According to HSE06, CdFe₂SiP [I4mm, No. 107] has a lowest Γ-point phonon frequency excluding acoustic modes (imaginary reported as negative) of 117.8 cm-1.
According to PET-OMat-S (machine-learned potential), Mg₅STe₄ [R3m, No. 160] has a lowest Γ-point phonon frequency excluding acoustic modes (imaginary reported as negative) of 25.36 cm-1.
According to r²SCAN, Mg₂YRu₂ [I4/mmm, No. 139] has a lowest Γ-point phonon frequency excluding acoustic modes (imaginary reported as negative) of 99.15 cm-1.
According to r²SCAN, Ge₆SiC [R3m, No. 160] has a lowest Γ-point phonon frequency excluding acoustic modes (imaginary reported as negative) of 59.38 cm-1.